Relaxed structures from a DFT study of interstitial H near the interface of HfO2 on In-terminated InP(001)

They can include metastable forms and reference structures, such as a clean host or a free molecule. Learned potentials proposed many of the starting structures, and made any amorphous part.

A periodic cell (H3Hf40In48O91P40, charge -1), relaxed in r2SCAN:
222
Lattice="11.8136 0 0 0 11.8136 0 -0.8021 0.7051 27.9106" pbc="T T T"
In 5.308 9.176 0.132
H 9.499 10.545 0.066
O 1.449 1.626 0.222
In 9.182 5.609 0.22
In 11.783 8.788 0.192
In 8.667 0.12 0.695
In 11.468 3.024 0.676
In 2.799 0.116 1.116
P 7.182 4.496 1.535
P 1.288 4.735 1.626
P 4.003 7.53 1.631
P 10.108 7.507 1.644
P 6.886 10.454 1.785
P 4.361 1.868 1.933
P 1.089 10.345 1.974
P 9.99 1.635 2.194
In 5.611 6.029 2.988
In 8.479 8.953 3.109
In 2.6 3.271 3.219
In 11.575 6.011 3.191
In 2.651 8.884 3.336
In 5.6 0.139 3.374
In 8.415 3.169 3.385
In 11.504 11.891 3.467
P 7.031 7.464 4.616
P 1.232 1.654 4.739
P 10.005 4.635 4.738
P 4.171 4.66 4.675
P 9.935 10.362 4.735
P 1.13 7.473 4.79
P 4.076 10.456 4.785
P 7.042 1.615 4.856
In 5.526 3.137 6.213
In 11.475 3.09 6.171
In 2.669 6.044 6.212
In 8.494 6.063 6.198
In 5.598 8.948 6.169
In 11.451 8.96 6.226
In 8.552 11.904 6.232
In 2.614 11.957 6.251
P 1.135 4.58 7.649
P 10.033 1.581 7.684
P 4.073 1.656 7.698
P 7.021 4.584 7.703
P 4.103 7.533 7.708
P 9.968 7.51 7.7
P 7.065 10.418 7.677
P 1.101 10.475 7.693
In 8.517 3.062 9.117
In 11.472 6.044 9.144
In 5.579 11.946 9.073
In 2.575 3.129 9.154
In 5.543 6.045 9.207
In 2.575 8.993 9.163
In 8.527 8.969 9.204
In 11.464 11.923 9.225
P 7.044 1.563 10.586
P 1.114 1.669 10.643
P 9.989 4.547 10.577
P 4.084 10.516 10.553
P 3.982 4.624 10.68
P 1.083 7.536 10.66
P 7.044 7.501 10.676
P 10.037 10.38 10.714
In 5.493 3.044 11.972
In 5.531 9.048 12.035
In 2.631 11.997 12.025
In -0.306 3.208 12.124
In 8.535 5.966 12.11
In 8.503 11.867 12.076
In 2.473 6.092 12.232
In 11.437 8.874 12.319
P 9.956 1.65 13.438
P 6.945 4.481 13.446
P 1.255 10.511 13.521
P 4.111 1.603 13.588
P 4.047 7.68 13.56
P 6.988 10.451 13.575
P 9.934 7.298 13.733
P 0.897 4.738 13.761
In 2.771 3.394 14.725
In 11.296 11.828 14.728
In 5.579 6.1 14.803
In 8.268 2.865 14.86
In 8.344 8.844 15.002
In 2.909 9.358 15.102
In 5.727 12.072 15.07
O 10.099 10.166 15.188
O 3.93 5.036 15.55
In 10.952 5.989 15.779
O 7.17 1.458 15.928
O 9.459 4.283 15.875
O 7.028 7.168 15.879
O 4.438 10.59 16.014
H 2.059 9.014 16.556
O -0.447 7.925 16.701
O 2.433 3.073 16.776
O -0.298 11.795 16.788
O 0.891 5.618 17.097
Hf 10.594 9.827 17.087
O 8.553 8.991 17.157
Hf 3.073 5.104 17.387
O 4.989 1.146 17.614
O 6.943 3.636 17.647
Hf 8.868 4.087 17.777
O 2.941 7.123 17.758
O 6.747 11.239 17.817
O 9.049 2.049 17.906
O 10.211 5.746 17.894
Hf 7.153 7.431 17.876
Hf 4.771 10.846 17.95
O -0.057 2.76 18.02
Hf 7.029 1.529 18.158
Hf 3.313 2.017 18.229
Hf 0.94 7.533 18.19
O 4.329 3.856 18.303
O 5.402 6.313 18.29
O 5.796 8.828 18.324
Hf 10.827 1.044 18.416
O 0.481 9.508 18.356
O 9.645 11.092 18.361
O 2.862 11.778 18.394
Hf 0.025 4.526 18.781
O 7.789 5.622 18.903
O 1.995 4.919 19.184
Hf 7.975 10.217 19.169
Hf 5.919 4.577 19.421
Hf 4.183 7.631 19.377
O 8.423 8.011 19.456
O 3.872 9.74 19.482
O 9.877 4.149 19.596
Hf 1.796 10.427 19.648
O 0.355 11.846 19.615
O 6.213 2.619 19.801
O 7.66 0.522 19.885
O -0.319 6.873 19.856
O 2.065 8.121 19.933
Hf 9.44 6.327 20.002
O 3.053 2.49 20.139
O 4.145 5.573 20.485
O 10.366 1.489 20.567
O 9.371 10.227 20.712
O 0.298 4.109 20.767
O 6.687 9.971 20.798
O 5.026 12.072 20.93
Hf 2.318 4.361 21.152
O 4.958 7.925 21.243
Hf 10.94 11.482 21.321
O 6.528 5.028 21.441
O 0.532 9.839 21.372
O 2.724 11.222 21.37
Hf 6.756 1.497 21.455
Hf 10.246 3.315 21.483
Hf 4.687 10.084 21.495
Hf 0.679 7.723 21.621
O 9.337 5.291 21.734
Hf 3.418 1.317 21.789
O 8.26 2.856 22.021
O 1.999 2.752 22.319
O 1.791 6.089 22.311
Hf 5.079 6.151 22.312
Hf 8.098 10.059 22.274
O 5.029 2.275 22.54
O 8.093 8.121 22.616
O 0.481 12.255 22.621
O 3.201 9.204 22.746
O 11.04 7.673 22.843
O 7.156 11.911 22.844
O 9.775 11.143 22.946
O 3.884 4.634 23.052
O -0.54 3.389 23.21
Hf 7.91 4.662 23.177
Hf 1.675 10.592 23.221
H 1.259 8.546 23.286
O 5.28 10.281 23.409
O 2.784 0.734 23.716
Hf 0.813 2.073 23.887
O 6.518 5.984 23.866
O 4.117 6.852 24.126
Hf 2.313 5.738 24.339
O 9.12 6.018 24.336
O 6.676 3.301 24.419
O 0.025 10.142 24.398
Hf 4.687 3.112 24.451
O 9.106 3.526 24.549
O 8.026 9.977 24.462
Hf 8.118 7.832 24.56
Hf 4.067 8.94 24.64
O 2.298 3.618 24.693
O 0.265 5.962 24.726
Hf 0.003 8.109 24.745
Hf 6.441 11.317 24.703
O 10.888 0.983 24.776
O 6.082 8.32 24.812
Hf 9.94 10.832 24.905
O 5.186 1.11 24.96
O 2.653 10.376 25.046
Hf 10.51 4.791 25.192
O 2.081 7.688 25.164
O 9.895 8.668 25.378
O 8.155 12.258 25.445
Hf 8.029 2.358 25.746
Hf 5.55 6.562 25.746
Hf 3.413 12.139 25.764
O 1.493 1.262 25.882
O 0.005 3.321 25.857
O 5.018 4.614 25.984
O 5.025 10.56 26.064
O 7.397 6.854 26.435
O 3.726 2.427 26.522
Hf -0.5 1.246 26.645
O 2.312 5.332 26.635
Hf 1.896 3.383 26.668
O 4.269 7.897 26.68
O 10.741 11.149 26.845
O 0.284 8.221 26.958
O 9.624 2.259 27.078
O 9.828 5.115 27.123
In 2.14 7.311 27.344
O 6.833 2.324 27.385
O 3.141 11.515 27.698
In 5.147 3.464 27.864

A periodic cell (H3Hf40In48O91P40, charge -1), relaxed in r2SCAN:
222
Lattice="11.8136 0 0 0 11.8136 0 -0.8021 0.7051 27.9106" pbc="T T T"
H 2.051 8.553 0.047
In 9.243 5.684 0.139
In 0.2 8.699 0.113
O 1.337 1.609 0.214
In 5.197 9.127 0.182
In 8.625 0.084 0.618
In 11.436 3.007 0.686
In 2.739 0.117 1.155
P 7.218 4.551 1.476
P 1.232 4.748 1.645
P 3.965 7.427 1.631
P 10.163 7.587 1.583
P 4.328 1.917 1.845
P 6.854 10.434 1.766
P 0.993 10.436 2.026
P 9.942 1.607 2.14
In 5.661 6.059 2.987
In 8.515 8.987 3.078
In 2.641 3.33 3.212
In 11.53 6.085 3.188
In 5.591 0.176 3.316
In 8.416 3.204 3.324
In 2.623 8.911 3.267
In 11.496 0.175 3.52
P 7.071 7.507 4.608
P 4.204 4.703 4.677
P 10.001 4.654 4.715
P 9.93 10.415 4.74
P 4.066 10.487 4.734
P 1.246 1.748 4.75
P 7.035 1.655 4.807
P 1.131 7.515 4.778
In 5.611 9.001 6.128
In 2.627 0.182 6.219
In 5.545 3.167 6.205
In 11.488 3.162 6.184
In 2.684 6.093 6.194
In 8.513 6.097 6.188
In 11.462 9.011 6.213
In 8.54 11.956 6.214
P 10.042 1.625 7.67
P 4.09 1.684 7.686
P 1.159 4.639 7.655
P 7.041 4.617 7.698
P 9.993 7.545 7.69
P 4.128 7.581 7.688
P 1.122 10.52 7.683
P 7.072 10.459 7.664
In 8.544 3.107 9.117
In 2.601 3.169 9.139
In 11.501 6.1 9.146
In 2.606 9.041 9.149
In 5.6 11.986 9.066
In 5.566 6.091 9.192
In 8.551 9.013 9.182
In 11.484 11.971 9.211
P 7.07 1.601 10.582
P 1.145 1.71 10.637
P 10.024 4.593 10.577
P 4.119 10.553 10.553
P 4.01 4.662 10.671
P 7.078 7.542 10.663
P 1.122 7.582 10.661
P 10.064 10.419 10.704
In 5.523 3.085 11.965
In 5.578 9.089 12.031
In 2.674 12.044 12.018
In -0.264 3.259 12.119
In 8.57 6.016 12.104
In 8.53 11.904 12.069
In 2.512 6.131 12.229
In -0.339 8.92 12.312
P 9.995 1.692 13.418
P 6.983 4.52 13.434
P 1.312 10.545 13.512
P 4.15 1.647 13.595
P 4.099 7.712 13.553
P 7.023 10.496 13.588
P 9.982 7.335 13.733
P 0.943 4.775 13.777
In 11.363 11.888 14.693
In 8.318 2.912 14.841
In 2.821 3.436 14.751
In 5.624 6.134 14.799
In 8.407 8.894 14.993
In 2.966 9.393 15.094
In 5.762 12.122 15.093
O 10.182 10.209 15.16
O 3.988 5.071 15.589
In 11.012 6.017 15.781
O 7.232 1.505 15.923
O 9.496 4.324 15.872
O 7.103 7.175 15.878
O 4.469 10.628 16.029
H 2.122 8.942 16.522
O -0.389 7.962 16.707
O 2.509 3.09 16.805
O -0.181 11.844 16.752
Hf 10.717 9.883 17.043
O 0.966 5.669 17.12
O 8.625 9.057 17.144
Hf 3.141 5.126 17.432
O 5.065 1.176 17.579
O 7.003 3.65 17.68
Hf 8.933 4.108 17.78
O 3.018 7.131 17.833
O 6.822 11.263 17.763
O 9.11 2.067 17.905
O 10.255 5.779 17.888
Hf 7.208 7.414 17.867
O -0.055 2.85 17.951
Hf 4.843 10.88 17.962
Hf 7.105 1.546 18.141
Hf 3.401 2.034 18.244
Hf 0.995 7.574 18.198
O 4.405 3.872 18.344
O 5.482 6.327 18.344
O 5.842 8.824 18.262
O 0.59 9.567 18.331
O 9.75 11.154 18.298
Hf 10.929 1.102 18.378
O 2.936 11.802 18.41
Hf 0.078 4.583 18.795
O 7.854 5.623 18.948
Hf 8.104 10.201 19.013
O 2.056 4.862 19.201
Hf 4.265 7.682 19.415
O 8.52 8.001 19.389
Hf 5.986 4.593 19.455
O 3.989 9.79 19.523
O 9.936 4.185 19.596
O 0.458 11.917 19.603
Hf 1.874 10.457 19.672
O 6.294 2.612 19.826
O -0.192 6.85 19.832
O 2.154 8.198 19.923
O 7.716 12.296 19.88
Hf 9.53 6.352 20.02
O 3.089 2.486 20.156
O 10.398 1.503 20.498
O 4.184 5.633 20.492
O 6.791 9.839 20.603
O 9.49 10.162 20.59
O 4.993 12.134 20.642
O 0.319 4.08 20.778
Hf 2.321 4.312 21.165
Hf 10.964 11.48 21.248
O 0.549 9.901 21.322
Hf 6.758 1.433 21.397
O 4.842 8.021 21.378
Hf 4.969 10.245 21.427
Hf 10.243 3.297 21.464
O 6.5 5.014 21.489
O 2.836 11.096 21.49
O 9.312 5.238 21.729
Hf 1.019 7.788 21.687
Hf 3.387 1.273 21.776
O 8.238 2.76 22.028
Hf 8.196 9.926 22.107
O 1.983 2.693 22.314
O 1.885 6 22.334
Hf 5.013 6.149 22.345
O 5.019 2.121 22.529
O 8.189 7.999 22.463
O 6.699 11.438 22.571
O 0.438 12.266 22.608
O -0.508 7.668 22.818
O 9.685 11.206 22.832
O 2.282 8.75 22.986
O 3.944 4.541 23.08
O -0.592 3.349 23.209
Hf 7.874 4.634 23.164
Hf 1.619 10.684 23.272
O 4.618 10.206 23.41
O 2.722 0.755 23.752
Hf 0.775 2.066 23.918
O 6.524 6.069 23.856
O 4.022 6.814 24.154
O 7.981 9.887 24.235
O 9.108 5.978 24.317
O -0.046 9.982 24.292
Hf 4.643 3.023 24.436
O 6.598 3.289 24.37
Hf 2.246 5.659 24.432
Hf 8.015 7.775 24.445
O 9.016 3.456 24.539
Hf 6.231 10.949 24.594
O 2.232 3.572 24.69
O 0.217 5.834 24.651
O 5.979 8.455 24.73
O 10.876 0.886 24.753
Hf -0.174 7.956 24.803
Hf 3.724 8.818 24.792
Hf 9.874 10.778 24.802
O 5.201 0.939 24.914
O 2.459 10.387 25.125
Hf 10.448 4.68 25.183
O 9.759 8.639 25.226
O 7.971 12.1 25.201
O 1.918 7.633 25.32
Hf 7.906 2.188 25.637
Hf 5.505 6.595 25.738
O -0.043 3.223 25.829
Hf 3.407 12.099 25.795
O 1.454 1.212 25.932
O 4.969 4.647 25.958
O 4.85 10.462 26.077
O 3.737 2.397 26.419
O 7.366 6.92 26.382
Hf -0.575 1.141 26.647
Hf 1.856 3.268 26.686
O 2.198 5.238 26.657
O 4.232 7.869 26.655
O 10.683 11.018 26.756
O -0.277 7.609 26.875
O 9.498 2.074 26.965
O 9.757 4.994 27.105
O 6.76 2.267 27.299
In 1.702 7.132 27.534
In 5.156 3.509 27.818
H 8.565 11.226 27.787
O 3.159 11.572 27.758

A periodic cell (H3Hf40In48O91P40, net moment 1 μB), relaxed in r2SCAN:
222
Lattice="11.8136 0 0 0 11.8136 0 -0.8021 0.7051 27.9106" pbc="T T T"
H 9.458 10.42 0.094
O 1.327 1.617 0.225
In 9.078 5.497 0.178
In 5.285 9.289 0.247
In 8.757 0.158 0.583
H 2 9.349 0.567
In 11.538 3.121 0.759
In 2.726 0.14 1.148
P 7.12 4.443 1.511
P 9.944 7.42 1.64
P 4.048 7.528 1.608
P 1.197 10.047 1.572
P 1.332 4.844 1.657
P 6.931 10.563 1.766
P 4.289 1.925 1.863
P 10.018 1.676 2.135
In 5.647 6.049 2.981
In 8.443 9.015 3.119
In 11.556 6.089 3.194
In 5.583 0.212 3.33
In 2.635 3.352 3.255
In 2.664 8.886 3.303
In 11.562 0.108 3.408
In 8.426 3.181 3.352
P 7.025 7.507 4.612
P 1.238 1.742 4.726
P 4.205 4.727 4.689
P 10.001 4.669 4.707
P 9.947 10.417 4.696
P 4.053 10.514 4.729
P 7.037 1.657 4.828
P 1.126 7.535 4.784
In 5.58 9.009 6.144
In 2.615 0.211 6.226
In 5.552 3.187 6.219
In 11.48 3.152 6.17
In 2.668 6.099 6.213
In 8.509 6.112 6.186
In 11.452 9.036 6.218
In 8.555 11.942 6.204
P 10.038 1.623 7.661
P 4.092 1.699 7.685
P 1.146 4.633 7.65
P 7.047 4.634 7.701
P 4.11 7.587 7.698
P 9.989 7.558 7.682
P 1.12 10.535 7.68
P 7.069 10.458 7.654
In 8.543 3.107 9.114
In 2.595 3.174 9.142
In 11.491 6.102 9.142
In 5.598 11.989 9.061
In 5.56 6.098 9.197
In 8.542 9.015 9.183
In 2.591 9.051 9.159
In 11.479 11.978 9.214
P 4.116 10.56 10.549
P 7.067 1.602 10.576
P 1.14 1.715 10.638
P 10.019 4.593 10.574
P 4.005 4.666 10.67
P 7.075 7.544 10.666
P 1.11 7.583 10.658
P 10.058 10.42 10.7
In 5.519 3.085 11.959
In 5.571 9.092 12.027
In 2.666 12.044 12.017
In -0.271 3.26 12.12
In 8.564 6.011 12.105
In 8.526 11.905 12.065
In 2.502 6.136 12.225
In -0.349 8.917 12.31
P 9.991 1.689 13.42
P 6.978 4.514 13.436
P 4.091 7.714 13.547
P 1.306 10.54 13.509
P 4.144 1.649 13.59
P 7.02 10.493 13.584
P 9.973 7.332 13.735
P 0.937 4.778 13.777
In 2.815 3.437 14.743
In 11.355 11.878 14.688
In 8.31 2.901 14.841
In 5.612 6.133 14.786
In 8.396 8.889 14.994
In 2.959 9.39 15.092
In 5.755 12.119 15.077
O 10.171 10.2 15.166
O 3.982 5.071 15.592
In 11.01 6.008 15.775
O 7.225 1.491 15.931
O 9.488 4.32 15.878
O 7.086 7.171 15.879
O 4.468 10.627 16.026
H 2.124 8.943 16.527
O -0.399 7.948 16.72
O 2.504 3.084 16.8
O -0.191 11.832 16.751
Hf 10.71 9.869 17.043
O 0.953 5.658 17.128
O 8.616 9.05 17.153
Hf 3.132 5.117 17.429
O 5.063 1.162 17.592
O 6.994 3.626 17.691
Hf 8.926 4.092 17.779
O 2.999 7.123 17.841
O 6.819 11.243 17.784
O 9.106 2.049 17.904
O -0.057 2.838 17.944
O 10.253 5.768 17.909
Hf 7.185 7.402 17.863
Hf 4.837 10.864 17.958
Hf 7.104 1.523 18.145
Hf 3.393 2.021 18.233
Hf 0.98 7.561 18.214
O 4.396 3.859 18.345
O 5.817 8.809 18.26
O 0.586 9.555 18.336
O 9.756 11.136 18.321
Hf 10.928 1.09 18.369
O 5.464 6.312 18.355
O 2.931 11.789 18.415
Hf 0.068 4.563 18.794
O 7.841 5.607 18.931
Hf 8.109 10.18 19.019
O 2.042 4.856 19.203
Hf 5.985 4.566 19.44
Hf 4.246 7.672 19.415
O 8.496 7.982 19.395
O 3.983 9.78 19.533
O 9.922 4.162 19.6
O 0.457 11.912 19.604
Hf 1.869 10.445 19.668
O 6.3 2.588 19.841
O -0.214 6.861 19.867
O 2.14 8.186 19.943
O 7.728 12.271 19.898
Hf 9.516 6.336 20.003
O 3.081 2.479 20.148
O 10.397 1.505 20.496
O 4.152 5.621 20.504
O 6.8 9.812 20.618
O 9.506 10.114 20.602
O 5.003 12.112 20.658
O 0.309 4.065 20.781
Hf 2.314 4.305 21.159
Hf 10.951 11.481 21.232
O 0.537 9.899 21.33
Hf 6.769 1.403 21.402
O 4.851 8.005 21.377
Hf 4.974 10.223 21.431
Hf 10.24 3.293 21.466
O 6.496 5.002 21.48
O 2.83 11.089 21.489
O 9.306 5.231 21.728
Hf 0.971 7.794 21.7
Hf 3.382 1.261 21.755
O 8.239 2.748 22.042
Hf 8.21 9.891 22.109
O 1.975 2.681 22.308
O 1.822 5.986 22.349
Hf 5.014 6.141 22.323
O 5.009 2.102 22.523
O 8.21 7.974 22.515
O 6.703 11.388 22.599
O 0.426 12.266 22.604
O 9.644 11.268 22.802
O -0.502 7.708 22.916
O 2.272 8.754 22.976
O 3.917 4.538 23.075
O -0.609 3.387 23.241
Hf 7.867 4.632 23.152
Hf 1.62 10.687 23.251
O 4.608 10.18 23.416
O 2.728 0.753 23.743
O 6.526 6.08 23.849
Hf 0.761 2.066 23.904
O 4.031 6.815 24.116
O 6.559 3.286 24.323
O 9.099 5.97 24.325
O 8.076 9.848 24.257
O -0.085 10.008 24.267
Hf 4.614 3.004 24.397
Hf 2.227 5.665 24.394
Hf 8.042 7.757 24.502
O 8.966 3.453 24.573
Hf 6.252 10.872 24.604
O 10.845 0.928 24.739
O 2.176 3.587 24.676
O 0.186 5.884 24.771
O 6.02 8.491 24.774
Hf 3.717 8.812 24.787
Hf 9.888 10.855 24.765
O 5.228 0.898 24.924
Hf -0.109 8.017 24.882
O 2.434 10.373 25.122
Hf 10.429 4.669 25.183
O 7.953 12.048 25.225
O 1.946 7.608 25.266
O 9.802 8.6 25.515
Hf 7.819 2.155 25.592
Hf 5.486 6.548 25.702
Hf 3.408 12.088 25.768
O 1.431 1.22 25.908
O -0.08 3.227 25.869
O 4.969 4.621 25.949
O 4.824 10.423 26.084
O 3.717 2.39 26.372
O 7.336 6.867 26.392
Hf -0.608 1.19 26.65
O 4.167 7.772 26.626
Hf 1.845 3.27 26.67
O 2.229 5.228 26.665
O 10.653 11.07 26.718
O 9.402 1.993 26.944
O 0.145 8.075 27.024
O 9.79 5.026 27.132
O 6.735 2.254 27.283
In 1.982 7.155 27.513
O 3.206 11.654 27.746
In 5.107 3.451 27.798
In 10.498 9.299 27.806

A periodic cell (H3Hf40In48O91P40, charge -1), relaxed in r2SCAN:
222
Lattice="11.8136 0 0 0 11.8136 0 -0.8021 0.7051 27.9106" pbc="T T T"
O 1.402 1.584 0.115
In 9.041 5.511 0.365
In 11.418 9.092 0.417
In 5.314 9.395 0.35
H 9.712 10.576 0.454
In 8.82 0.329 0.637
In 11.143 3.745 0.731
In 2.689 0.19 1.144
P 6.897 4.6 1.576
P 3.991 7.664 1.641
P 1.337 4.989 1.682
P 9.882 7.615 1.718
P 6.974 10.707 1.781
P 4.268 1.959 1.874
P 10.088 1.873 2.126
P 1.001 10.474 2.08
In 5.506 6.14 3.07
In 2.614 3.423 3.212
In 11.513 6.252 3.199
In 8.459 9.16 3.18
In 8.361 3.301 3.284
In 5.582 0.314 3.353
In 2.617 9.001 3.358
In 11.453 0.281 3.503
P 6.992 7.609 4.625
P 1.225 1.828 4.745
P 9.97 4.758 4.686
P 7.036 1.766 4.844
P 4.113 4.781 4.76
P 1.102 7.625 4.843
P 4.075 10.594 4.762
P 9.918 10.552 4.799
In 2.613 0.288 6.231
In 11.436 3.242 6.157
In 5.534 3.266 6.232
In 8.486 6.195 6.169
In 5.571 9.073 6.178
In 8.512 0.25 6.266
In 2.61 6.164 6.265
In 11.438 9.131 6.26
P 10.029 1.716 7.7
P 4.082 1.767 7.706
P 1.097 4.684 7.683
P 7.035 4.712 7.711
P 4.088 7.648 7.727
P 9.967 7.624 7.695
P 7.051 10.53 7.69
P 1.121 10.62 7.711
In 5.573 0.235 9.084
In 8.518 3.184 9.132
In 11.463 0.234 9.233
In 2.57 3.227 9.152
In 5.542 6.155 9.21
In 11.453 6.161 9.159
In 2.577 9.113 9.177
In 8.526 9.074 9.197
P 7.059 1.652 10.59
P 10.001 4.645 10.601
P 4.106 10.608 10.574
P 1.135 1.764 10.665
P 3.991 4.708 10.683
P 1.096 7.63 10.666
P 7.064 7.592 10.679
P 10.054 10.467 10.712
In 5.501 3.118 11.969
In 5.564 9.135 12.04
In 2.654 12.081 12.038
In -0.291 3.298 12.132
In 8.547 6.058 12.118
In 8.509 11.938 12.072
In 2.489 6.178 12.227
In 11.452 8.953 12.321
P 9.992 1.705 13.424
P 6.973 4.538 13.437
P 4.088 7.741 13.548
P 1.306 10.564 13.525
P 4.145 1.669 13.607
P 7.013 10.525 13.601
P 9.974 7.356 13.741
P 0.933 4.806 13.783
In 2.808 3.457 14.74
In 11.346 11.891 14.702
In 8.293 2.905 14.827
In 5.613 6.16 14.779
In 8.396 8.909 14.995
In 2.961 9.404 15.103
In 5.741 12.133 15.115
O 10.173 10.209 15.174
O 3.998 5.072 15.574
O 9.506 4.302 15.848
In 11.039 5.996 15.756
O 7.256 1.474 15.927
O 7.101 7.186 15.857
O 4.486 10.6 16.05
H 2.12 8.911 16.518
O -0.364 7.929 16.698
O 2.543 3.081 16.792
O -0.159 11.798 16.755
Hf 10.736 9.843 17.043
O 1.008 5.643 17.111
O 8.649 9.02 17.154
Hf 3.205 5.106 17.434
O 5.104 1.134 17.567
O 7.037 3.588 17.681
Hf 8.966 4.055 17.75
O 3.053 7.115 17.826
Hf 7.236 7.371 17.847
O 6.861 11.214 17.789
O 9.147 2.01 17.896
O -0.007 2.791 17.926
O 10.295 5.731 17.87
Hf 4.88 10.84 17.983
Hf 7.147 1.493 18.148
Hf 3.432 2 18.212
Hf 1.027 7.535 18.181
O 4.453 3.82 18.326
O 5.503 6.272 18.3
O 5.883 8.775 18.281
O 0.618 9.527 18.328
O 9.798 11.091 18.344
Hf 10.968 1.052 18.38
O 2.974 11.768 18.416
Hf 0.124 4.528 18.761
O 7.885 5.572 18.908
Hf 8.138 10.138 19.043
O 2.098 4.819 19.183
Hf 6.026 4.544 19.437
Hf 4.302 7.637 19.403
O 8.543 7.939 19.388
O 4.021 9.743 19.523
O 9.976 4.119 19.552
O 0.505 11.881 19.61
Hf 1.908 10.409 19.657
O 6.336 2.557 19.837
O -0.16 6.81 19.822
O 2.183 8.152 19.922
O 7.759 12.233 19.904
Hf 9.566 6.289 19.98
O 3.136 2.441 20.124
O 10.419 1.432 20.48
O 4.234 5.615 20.453
O 6.829 9.778 20.632
O 9.523 10.06 20.622
O 5.04 12.058 20.637
O 0.35 4.026 20.743
Hf 2.347 4.265 21.143
Hf 10.983 11.408 21.233
O 0.594 9.852 21.299
Hf 6.784 1.36 21.4
Hf 10.243 3.231 21.414
O 4.856 7.992 21.379
O 6.528 4.983 21.466
Hf 5.004 10.172 21.467
O 2.888 11.012 21.494
Hf 1.034 7.734 21.646
Hf 3.418 1.209 21.727
O 9.334 5.174 21.676
O 8.259 2.696 22.015
Hf 8.228 9.855 22.147
O 2.021 2.629 22.276
O 1.927 5.969 22.27
Hf 5.045 6.121 22.325
O 5.025 2.054 22.512
O 8.168 7.948 22.531
O 6.696 11.329 22.627
O 0.473 12.184 22.592
O -0.531 7.724 22.78
O 9.684 11.203 22.817
O 3.963 4.523 23.036
O -0.568 3.283 23.135
Hf 7.873 4.59 23.149
O 2.199 8.652 23.059
Hf 1.68 10.635 23.254
O 4.603 10.099 23.456
O 2.78 0.693 23.716
Hf 0.821 1.981 23.879
O 6.533 6.045 23.854
O 4.056 6.823 24.121
O 9.124 5.919 24.2
O 6.548 3.27 24.291
O 8.102 9.81 24.304
O -0.038 9.988 24.253
Hf 4.6 2.961 24.402
Hf 2.324 5.624 24.405
O 0.327 5.882 24.472
Hf 8.105 7.689 24.527
O 8.969 3.418 24.558
O 2.302 3.545 24.63
O 10.847 0.871 24.704
Hf -0.091 7.981 24.692
Hf 6.269 10.814 24.652
Hf 9.935 10.812 24.796
O 5.236 0.869 24.943
Hf 10.589 4.619 24.892
O 6.046 8.467 24.857
Hf 3.738 8.762 24.895
O 2.442 10.329 25.157
O 9.897 8.461 25.344
O 7.937 12.01 25.278
O 1.925 7.584 25.409
Hf 7.791 2.146 25.572
O 0.021 3.093 25.629
Hf 5.553 6.513 25.736
O 1.467 1.141 25.834
Hf 3.403 12.065 25.79
O 4.938 4.595 25.912
O 4.826 10.397 26.151
O 3.719 2.349 26.409
O 7.404 6.777 26.414
Hf -0.633 1.284 26.615
Hf 1.836 3.223 26.63
O 2.206 5.192 26.628
O 10.516 5.148 26.713
O 4.194 7.675 26.677
O 10.697 11.119 26.726
O 9.358 2.005 26.922
H 0.897 9.384 26.877
O 0.346 8.652 27.203
O 6.731 2.333 27.283
In 2.029 7.091 27.578
In 5.084 3.502 27.819
O 3.101 11.609 27.764
